Computed values

wurtzite BeO (space group P63mc), interstitial Mo by DD-RSH-CAM (remark: a lower state may be missing; the carriers may be the host's own; a charge may not be stable; the guest may have taken a host atom's site; a further charge may be stable; this method missed its lab check) => most positive stable charge state 6 e
cubic O3SrTi (space group Pm-3m, no. 221), interstitial Ta by r2SCAN with HSE06 band edges (remark: a lower state may be missing; a further charge may be stable) => most positive stable charge state 5 e, lower end of the stable charge-state range 3 e
Si, interstitial P by DD-RSH-CAM (remark: a lower state may be missing; this method missed its lab check) => most positive stable charge state 1 e, lower end of the stable charge-state range -1 e
MgO, Mg-site Pt by DD-RSH-CAM => most positive stable charge state 2 e, lower end of the stable charge-state range -2 e
ordered Sc0.125Al0.875N (space group Cm, no. 8), Al-site Ti, ordered compound, not a random alloy, Wyckoff site 2a, 4 × N at d_avg = 1.91 Å by HSE06 (remark: this method missed its lab check) => most positive stable charge state 1 e, lower end of the stable charge-state range -1 e
HfZrO4 (space group P21), Sb on Hf's site, an ordered alloy by r2SCAN with HSE06 band edges (remark: this method missed its lab check) => most positive stable charge state 1 e, lower end of the stable charge-state range -1 e
tetragonal PbTiO3 (space group P4mm), N on O's site, on the 2c site with 2 Ti neighbours at a mean 1.97 Å by r2SCAN with HSE06 band edges (remark: a further charge may be stable; this method missed its lab check) => most positive stable charge state 3 e, lower end of the stable charge-state range -1 e
α-Al2O3 (space group R-3c, no. 167), Al-site Li by r2SCAN with HSE06 band edges (remark: a further charge may be stable) => most positive stable charge state 0.00 e, lower end of the stable charge-state range -2 e
anatase TiO2 (space group I41/amd), interstitial Mn by DD-RSH-CAM (remark: a lower state may be missing; the carriers may be the host's own; a charge may not be stable; a further charge may be stable; this method missed its lab check) => most positive stable charge state 7 e
AsIn, interstitial B by r2SCAN+rVV10 with HSE06 band edges (remark: a charge may not be stable; a lower state may be missing; this method missed its lab check) => most positive stable charge state 3 e
beta-N4Si3, Si-site Bi by r2SCAN with HSE06 band edges (remark: this method missed its lab check) => most positive stable charge state 1 e, lower end of the stable charge-state range -3 e
GaAl7N8 (space group Cm), Be on Al's site, an ordered alloy, on the 4b site with 4 N neighbours at a mean 1.89 Å by HSE06 (remark: a further charge may be stable; not checked against measurements) => most positive stable charge state 0.00 e, lower end of the stable charge-state range -1 e
2H-MoS2, S-site Bi by r2SCAN+rVV10 with HSE06 band edges (remark: this method missed its lab check) => most positive stable charge state 0.00 e, lower end of the stable charge-state range -1 e
ferroelectric LiO3Ta, Li-site Hf by r2SCAN with HSE06 band edges (remark: a further charge may be stable) => most positive stable charge state 3 e, lower end of the stable charge-state range 2 e
an adatom of Bi on free-standing monolayer 1T-ZrS2 by HSE06 (remark: a further charge may be stable; a charge is only barely stable) => maximum stable charge state 2 e, lowest accessible stable charge state q -1 e
cubic O3Y2, Y-site W, Wyckoff 8a site, 6-fold coordinated by O, mean neighbour distance 2.28 Å by HSE06 => most positive stable charge state 3 e
β-Ga2O3 (space group C2/m, no. 12), Ga-site Ge, at the 4i position with 4 O nearest neighbours at 1.85 Å on average by DD-RSH-CAM (remark: this method missed its lab check) => most positive stable charge state 1 e, lower end of the stable charge-state range 0.00 e
Al3N4Y (space group Cm, no. 8), Al-site Ni, ordered compound, not a random alloy, Wyckoff site 2a, 4 × N at d_avg = 1.96 Å by r2SCAN with HSE06 band edges (remark: a further charge may be stable; this method missed its lab check) => most positive stable charge state 3 e, lower end of the stable charge-state range -2 e
AsGa, As-site Se by r2SCAN with HSE06 band edges (remark: this method missed its lab check) => most positive stable charge state 1 e, lower end of the stable charge-state range 0.00 e
tungstenite (S2W) (space group P6_3/mmc, no. 194), W-site Co by HSE06 (remark: this method missed its lab check) => most positive stable charge state 0.00 e, lower end of the stable charge-state range -2 e
alpha-GeTe (space group R3m, no. 160), Ge-site Bi by DD-RSH-CAM (remark: a further charge may be stable; this method missed its lab check) => most positive stable charge state 1 e, lower end of the stable charge-state range 0.00 e
HfO2 (space group Pca21), Ag on Hf's site by r2SCAN with HSE06 band edges (remark: the carriers may be the host's own; a charge may not be stable) => most positive stable charge state 1 e
GaSb, Ga-site Fe by r2SCAN+rVV10 with HSE06 band edges (remark: this method missed its lab check) => most positive stable charge state 0.00 e, lower end of the stable charge-state range -1 e
paratellurite (O2Te), interstitial Cu by HSE06 (remark: a lower state may be missing; this method missed its lab check) => most positive stable charge state 2 e, lower end of the stable charge-state range -1 e